Calculated properties

gas-phase ligand-exchange reaction Ir(CH₂CHCH₂)(CO)₃ + SiH₃N(CH₃)₂ → Ir(N(CH₃)₂)(CO)₃ + SiH₃CH₂CHCH₂
functional: ωB97M-V//ωB97X-D3(BJ)
remark: not checked against measurements; a far lower saddle may exist
enthalpy of the singlet transition state relative to the separated reactants at 298 K: 119.2 kJ mol⁻¹

C_O point defect close to the interface of amorphous Al₂O₃ on amorphous InGa₃Zn₂O₈, at a depth of 1.8 Å in amorphous InGa₃Zn₂O₈ from interface 1
functional: HISS
remark: one site in one model; one charge is only metastable; the glass itself may hold the carrier; includes a wider rearrangement of the stack; an unsure charge correction; its depth differs with its charge; the same calculation in HSE06 missed its lab check
trap energy ET − EV for the +6/+4 transition, with respect to the a-InGa₃Zn₂O₈ valence band: 4.75 eV
trap energy ET − EV for the +6/+2 transition, with respect to the a-InGa₃Zn₂O₈ valence band: 4.14 eV

bare Cu(111), surface Cu atom (bonded to H and 9 Cu, and to Si of the adsorbate; 0.1 Å above the adsorbate-free surface's top heavy atom) beside reacted SiH2Br2 (split into BrH2Si (on Cu) and Br (on Cu)), coverage 1.14 per nm²
functional: RPBE ΔSCF on r2SCAN+rVV10 geometries
remark: its lab check passed, but had no case like this; other products may be lower
binding energy of the Cu 2p3/2 photoemission line (zero at the Fermi level, calibrated using one measured line): 933.03 eV
XPS chemical shift of Cu 2p3/2 from the substrate component: 0.22 eV

Aurivillius-phase SrBi₂Ta₂O₉ [Cmc2₁], C(Ta) defect
functional: DFT-HSE06
remark: the host's gap is unsure; not checked against measurements
(3+/-) thermodynamic transition level above the valence band edge: 1.19 eV
(3+/-) thermodynamic transition level below the conduction band edge: 2.56 eV

TaB₂ [P6/mmm], interstitial carbon diffusion
functional: DFT-r2SCAN
remark: not checked against measurements; the real crystal is probably full of vacancies, unlike this ideal one
classical (001) in-plane migration barrier (no ZPE): 0.63 eV
ZPE-corrected diffusion barrier in the (001) plane: 0.59 eV

elementary step Al(N(CH₃)₂)3Br(ads) → Al(N(CH₃)₂)2Br(ads) + N(CH₃)₂(ads) on ZrAl₃(110) (D0₂₃ structure, Al termination)
functional: optB88-vdW//rev-vdW-DF2
remark: this method puts whole depositions too far uphill
ΔEr (each adsorbed species calculated separately): -1.17 eV

interstitial oxygen close to the interface of SiO₂ with the (11-20) face of 4H-SiC, 3.5 Å past interface 1 into the amorphous SiO₂, for q = +1 bound to 1 O + 1 Si, for q = -2 bound to 2 Si
functional: HISS
remark: one site in one model; the defect moves or rebonds away from this site; not converged with the cell's size; its depth differs with its charge; the same calculation in HSE06 missed its lab check
effective U for charge state -1: -0.86 eV

Mg₃CdTe₄ [P-43m], Ga(Cd) defect, alloy with an ordered atomic arrangement
functional: DFT-HSE06
remark: a charge may not be stable; this method missed its lab check on levels
ZPL (h⁺ capture at q = 0): 2.08 eV
relaxation energy E_rel (hole capture, initial charge 0): 0.48 eV
mean energy of the phonons coupled to hole capture by a centre of charge 0: 19 meV
HR factor S, lower limit (h⁺ capture, charge state 0): 25.2
classical barrier for nonradiative hole capture in charge state 0: 1.33 eV
Eem (radiative h⁺ capture, initial charge 0): 1.60 eV

bare Rh(111), band of the antisymmetric C-H stretch of CH2 bonded to C and Zn (mixed with the antisymmetric C-H stretch of CH3 bonded to C; one mode per cell) at the reacting site after the step ZnEt2 → ZnEt* + Et*, 1.0 nm² cell
functional: r2SCAN+rVV10
remark: such values missed their lab check in r2SCAN+rVV10; the product may have lower forms
wave number (harmonic): 3074 cm-1
anharmonic vibrational frequency in the Morse approximation: 2943 cm-1
ν̃_harm with H replaced by ²H: 2276 cm-1

Si₃₀C₁₀O₅₅H₃₀ model of organosilicate glass (SiCOH) with a methyl-to-silicon ratio of 1:3, reaction Si-O + H2S → Si-SH + H-O of one molecule with one Si-O bond, at the saddle point for breaking a typical 1.62 Å bond between the Si under attack (4 O neighbors) and the leaving O (2 Si neighbors, bond angle 137°)
functional: r2SCAN+rVV10
remark: the glass is a bond-switching model; the attacked bond doesn't fully break
atoms-in-molecules (AIM) charge on the Si undergoing attack: 3.13 e
Bader charge on the leaving O atom: -1.53 e
Bader charge on the S atom of the molecule: -0.52 e
Bader charge of the transferred hydrogen: 0.57 e

AlInSe₂Te monolayer of the α-In₂Se₃ structure type, stacked Se-Al-Te-In-Se upward from the bottom, AbCaB form (two octahedral metals, centred middle anion), relaxed in-plane lattice, vs. polar form with the bottom metal fourfold
functional: r2SCAN+rVV10
remark: not checked against measurements
energy relative to the polar phase: 17.95 meV per 5-atom cell

SiGe (F-43m) with a substitutional sulfur concentration of 1.5×10²¹ cm⁻³ (6.25% of the germanium sublattice), neutral dopants arranged periodically in an ordered alloy, fixed undoped r2SCAN cell, without spin-orbit interaction
functional: DFT-r2SCAN
remark: not checked against measurements; its carriers are neither clearly free nor bound
doping-induced valence band edge shift (aligned at the host cores): -0.196 eV
spectral weight retained by the valence band edge: 91 %
S character of the VBM: 2.9 %

As vacancy with added O near the interface of Al₂O₃ on cation-terminated In₀.₅Ga₀.₅As(001), 2.0 Å into In₀.₅Ga₀.₅As from interface 1 (cation-terminated top (001) face of In₀.₅Ga₀.₅As, in contact with Al₂O₃)
functional: DFT-HSE06
remark: one site in one model; one charge is only metastable; includes a wider rearrangement of the stack; this method missed its lab check
(+1/0) charge transition level above the VBM of In₀.₅Ga₀.₅As: 1.04 eV
(+1/-1) charge transition level above the VBM of In₀.₅Ga₀.₅As: 0.86 eV
(0/-1) charge transition level above the VBM of In₀.₅Ga₀.₅As: 0.68 eV

gaseous AlCl2(dmp), name: dichloro(3-dimethylaminopropyl)aluminium
functional: G0W0@ωB97X-D3(BJ)//ωB97X-D3(BJ)
BE of occupied level 1 (levels counted from the highest, degeneracies grouped): 9.8 eV

Al(CH3CH(CH2)CH3)(Me-amd) adsorbed on Al/Cu-terminated θ-CuAl2(101), Me-amd: N,N'-dimethylacetamidinate
functional: rev-vdW-DF2
Bader charge on the adsorbate (net): 0.37 e
work-function difference between the surface with and without the adsorbate, one adsorbate per 1.88 nm²: -0.86 eV
ω_max of the adsorbate (harmonic): 3049 cm-1

the aqueous oxidation of the Si-As bond of SiH2(OH)-AsH2 (a cluster model of arsenic-doped silicon) by H2SO5, 3 further explicit waters, etchant at 1 mol/L, its parts already together, multistep oxidation
functional: ωB97M-V/SMD//B3LYP-D4
remark: this method missed its lab check; B3LYP-D4 and ωB97M-V disagree, so the saddle may be misplaced
ΔG‡(25 °C, largest rise from reactants or any earlier minimum): 89.3 kJ mol⁻¹
per-bond log10 TST rate (rate in s⁻¹) for 1 M preassociated etchant at T = 25 °C: -2.9

gas-phase protolysis Pt(CH3)2(cod) + HBr → Pt(CH3)(cod)Br + CH4, cod: 1,5-cyclooctadiene
functional: PW6B95-D3(BJ)//ωB97X-D3(BJ)
remark: the same calculation in ωB97M-V missed its lab check on transition metals' reaction enthalpies
enthalpy change of the reaction at 298 K: -148.9 kJ mol⁻¹

4H-SiC, (S(C) + Si(C)) complex, 4H polytype, +2 charge state, C1 symmetry
functional: HSE06 at r2SCAN's lattice
⟨d(Si–Si)⟩ over 4 Si neighbors of the defect Si: 2.147 angstrom

β-Ga₂O₃ [C2/m], Be(Ga) defect, charge +1, spin 1, on the Ga site with 4 O at a mean 1.84 Å, about C1 symmetry, nucleus: Ga with 6 O at 1.91 to 2.13 Å, 4.25 Å from the atom with the most spin
functional: DD-PBE0 on HSE06 geometries
remark: a lower, rearranged state exists; the isotropic part lacks core polarization
isotropic hf interaction constant a of ⁶⁹Ga: -15.7 MHz
anisotropic part (A∥ − a_iso)/2 of the ⁶⁹Ga hyperfine interaction: -0.17 MHz

amorphous La2Si2O7, one triplet O2 molecule, at one cell's bottleneck, centred 1.36 Å from the nearest atom of the undisturbed glass, closest contact O to O 2.51 Å, at the transition state
functional: r2SCAN+rVV10
remark: a learned potential made the glass; bonds of the glass change; the search can miss sites where the gas takes an electron or reacts; a lower path may be missing
harmonic wavenumber ν̃ of the highest-frequency guest mode in a rigid glass matrix: 1340 cm-1
guest harm. vib. freq. (2nd highest, glass fixed): 310 cm-1
3rd highest harmonic frequency from the guest-only partial Hessian: 290 cm-1
4th highest harmonic eigenfrequency of the guest with the glass immobilised: 240 cm-1
5th highest harmonic eigenfrequency of the guest with the glass immobilised: 170 cm-1

hydroxyl-covered wurtzite-type ZnO(0001) bearing 5.6 bridge-bonded OH groups per square nanometer, Zn atom (in CH3Zn; bonded to C, and to 2 O of the surface) of the adsorbed product of the step O-H* + ZnMe2 → O-ZnMe* + CH4, surface concentration Γ = 0.92 nm⁻²
functional: r2SCAN on r2SCAN+rVV10 geometries
remark: the slab has an unscreened polarization field; the product may have lower forms
ground-state q_Bader(Zn): 1.00 e
final-state Bader charge of Zn, including the core-hole charge: 1.56 e
change in adsorbate Bader electron population from the ground state to the core-hole state (overestimates electron transfer): 0.26

SiO₂-covered Si(111), O atom (bonded to 1 H at 0.99 Å and 2 Si at 1.75 to 1.86 Å; bonded to the added H; 0.9 Å into the amorphous SiO2 from the interface) at interstitial H (charge +1; 1.4 Å into the amorphous SiO2 from the interface) in a stack
functional: PBEsol ΔSCF on HSE06 geometries
remark: atoms' shifts narrowly missed their lab check; one small model of the interface
O 1s chemical shift from the average binding energy in the bulk-like region of the amorphous SiO₂ in the absence of the defect: 1.88 eV
O 1s ΔBE (initial-state part, ref. mean BE inside a-SiO₂ without the defect): 2.88 eV
core-hole screening part of the oxygen 1s XPS peak shift from the mean position inside the defect-free amorphous SiO₂ layer: -1.00 eV

Ni [Fm-3m], step edge parallel to [010] between (100) terraces, 1 ML high, unreconstructed
functional: RPBE on rescaled PBEsol geometries
remark: the same calculation in r2SCAN+rVV10 missed its lab check
ratio of this step's formation energy per unit length to that of the step along [011]: 1.37
formation energy per unit step length extrapolated to the non-interacting step limit from terrace widths between 5.2 and 12.1 Å: 88.4 meV/Å

monoclinic ZrO2 [P21/c], Hf on Zr's site next to N on O's site, charge +2, spin 1/2, on the O site with 3 Zr at a mean 2.09 Å, about C1 symmetry, nucleus: Zr with 7 O at 2.07 to 2.31 Å, 3.15 Å from the atom with the most spin
functional: DD-PBE0 on HSE06 geometries
remark: the isotropic part is numerically unsure by about 3 MHz; the isotropic part lacks core polarization
⁹¹Zr isotropic hyperfine coupling constant: -12.8 MHz